Simulation summary

r2SCAN ΔSCF run on diamond-cubic germanium, tin-silicon pair (Sn(Ge)–Si(Ge)), at the measured lattice, charge 0, atom: Ge with 3 Ge at 2.44 Å and 1 Sn at 2.58 Å, 2.6 Å from the defect (remark: such values missed their lab check; one k-point can split like atoms by about 0.3 eV) finished: Ge 2p core-level shift relative to the perfect crystal = -0.11 eV, initial-state Ge 2p binding-energy shift with respect to the pristine crystal = -0.08 eV, final-state relaxation contribution to the Ge 2p BE shift from the perfect-lattice value = -0.03 eV